Computed values

Calculations on a single Mo adatom on one layer of pseudomorphic Zn on Cu(111) with r2SCAN+rVV10 (remark: not checked against measurements; functionals disagree on its spin; the added element's arrangement is assumed) yield a lowest hopping diffusion barrier of 0.079 eV.